We ran r2SCAN+rVV10 shifted to the HSE06 gap on CdPbOF<sub>2</sub> (Cmcm) and found that its refractive index at 589 nm (along a) is 2.05, its refractive index at 589 nm (along b) is 2.06 and its refractive index at 589 nm (along c) is 1.95.
We ran r2SCAN+rVV10 on CuCeKCl<sub>6</sub> (C2/c) and found that its volume is 28.9 Å³ per atom.
When SnRuNiSc (F-43m) is calculated with r2SCAN meta-GGA, the interband ε2 (0.5 eV) is 33, the interband ε2 (0.75 eV) is 30, the interband ε2 (1 eV) is 18, the interband ε2 (1.25 eV) is 19, the interband ε2 (1.5 eV) is 19 and the interband ε2 (2 eV) is 18.
We ran r2SCAN meta-GGA on Ga<sub>2</sub>NiMg (Cmcm) and found that its field gradient Vzz (Mg) is -1.77 ×10²¹ V/m², its field gradient's asymmetry (Mg) is 0.98, its quadrupole coupling size (Mg) is 8.52 MHz, its highest NQR line (Mg) is 2.26 MHz, its field gradient Vzz (Ni) is 1.13 ×10²¹ V/m² and its field gradient's asymmetry (Ni) is 0.23.
We ran r2SCAN+rVV10 shifted to the HSE06 gap on C<sub>18</sub>H<sub>17</sub>ClN<sub>2</sub>O<sub>2</sub> (P-1) and found that its calculated onset above band gap is 0.03 eV, its onset of direct absorption at 10 per μm is 2.60 eV, its direct absorption at 589 nm is 0.00 per μm and its efficiency of an ideal solar cell 0.5 μm thick by direct absorption is 7.7 %.
We ran r2SCAN+rVV10 on C<sub>5</sub>H<sub>8</sub>N<sub>6</sub>OS<sub>2</sub> (P-1) and found that its electron mass (at 3° from a) is 3.3 m_e and its electron mass (at 2° from [01−1]) is 14 m_e.
We ran r2SCAN+rVV10 on half-Heusler BiPtCe and found that its bulk over shear modulus is 2.37, its longitudinal sound speed is 3.54 km/s, its transverse sound speed is 1.84 km/s, its mean sound speed is 2.06 km/s, its Debye temperature is 205 K and its minimum lattice thermal conductivity is 0.45 W/(m K).
We ran r2SCAN+rVV10 on C<sub>6</sub>H<sub>4</sub>Cl<sub>2</sub>CoN<sub>2</sub> (Pnma) and found that its nearest neighbours (C–H) is 1.08 Å, its nearest neighbours (C–N) is 1.16 Å, its nearest neighbours (C–C) is 1.38 Å, its nearest neighbours (Co–N) is 2.08 Å and its nearest neighbours (Co–Cl) is 2.39 Å.
We ran r2SCAN+rVV10 on Cs3Tl3SrBr8 (R-3m) and found that its electron density of states mass is 0.56 m_e, its effective density of conduction states at 300 K is 1e+19 per cm³, its distance to the next conduction band is 0.36 eV, its hole mass is 1.8 m_e, its hole density of states mass is 3.7 m_e and its effective density of valence states at 300 K is 1.8e+20 per cm³.
When Sr<sub>8</sub>As<sub>5</sub>H (I-4) is calculated with r2SCAN+rVV10, the mean electron effective mass is 1.90 electron masses.
We ran r2SCAN meta-GGA on Nb<sub>2</sub>Bi<sub>4</sub>O<sub>11</sub> (P-1) and found that its elastic constant (C44) is 27.8 GPa, its elastic constant (C55) is 36.7 GPa, its elastic constant (C66) is 59.4 GPa, its elastic constant (C14) is -3.8 GPa, its elastic constant (C15) is -12.9 GPa and its elastic constant (C16) is -1.0 GPa.
When GdFe(CN)<sub>6</sub>·4H<sub>2</sub>O (Cmcm) is calculated with r2SCAN+rVV10, the shear modulus is 12.0 GPa, the Young's modulus is 32.6 GPa, the Poisson ratio is 0.36, the density is 2.35 g/cm³, the hydrostatic bulk modulus is 37.1 GPa and the universal anisotropy index is 0.59.